Simulation summary

Task: estimate the PET-MAD-S 1.6+D3(BJ) (machine-learned potential) result for a two-dimensional (2D) nanosheet of trigonal PtS2 (platinum disulfide) in P-3m1, trigonal (2 layers).
Answer: cleavage energy 0.50 J/m²

Q: What does SevenNet-0 (machine-learned potential) give for a neutral Al vacancy (site 2 of 3) in InAl3O6 in R3 (40-atom cell, from the pure elements)?
A: The formation energy is 11.31 eV.

Q: What does SevenNet-0 (machine-learned potential) give for a (111)-oriented surface of cubic CoCu3 in Pm-3m, cubic (6.1 Å film)?
A: The surface energy is 1.46 J/m².

Q: What does GGA-PBEsol give for the (100) surface of Mg2Hg in Pnma (6.1 Å film)?
A: The density of states within about 0.2 eV of the Fermi level is 0.400 states/eV per atom.

Task: estimate the GGA-PBEsol result for trigonal PdPtTe2Se2 in P3m1, trigonal.
Answer: density of states within about 0.4 eV of the Fermi level 0.385 states/eV per atom

Task: estimate the GGA-PBE result for a (010)-oriented surface of orthorhombic PdNiSi2 in Pmc21, orthorhombic (17.5 Å film).
Answer: density of states within about 0.2 eV of the Fermi level 0.413 states/eV per atom

Task: estimate the DFT-LDA result for rhombohedral Li4NI in R-3m, rhombohedral (remark: doubtful: it includes the strain energy of another functional's geometry).
Answer: formation energy -0.83 eV per atom

Q: What does r2SCAN meta-GGA give for orthorhombic Ga5P2As3 in Imm2, orthorhombic?
A: The lattice constant a is 3.945 Å, the lattice constant b is 19.73 Å, the lattice constant c is 5.574 Å, the density is 4.863 g/cm³, the mean distance to the nearest neighbour is 2.394 Å and the shortest distance between two atoms is 2.365 Å.

Task: estimate the GGA-PBEsol result for tetragonal Sr2HfSnO6 in I4/m, tetragonal.
Answer: electron effective mass 0.38 electron masses

Q: What does GGA-PBEsol give for a neutral missing P atom (site 3 of 3) in monoclinic Al4P3As in Cm, monoclinic (32-atom cell, from the pure elements)?
A: The formation energy is 4.03 eV.

Task: estimate the GGA-PBEsol result for orthorhombic Mg2Bi in Amm2, orthorhombic.
Answer: theoretical band gap 0.00 eV

Q: What does GGA-PBEsol give for a neutral missing B atom (6-fold site) in trigonal NbFeB in P31m, trigonal (27-atom cell)?
A: The density of states within about 0.4 eV of the Fermi level is 0.530 states/eV per atom, the spin polarisation near the Fermi level is 6.76 % and the largest spin moment on one atom is 0.315 μB.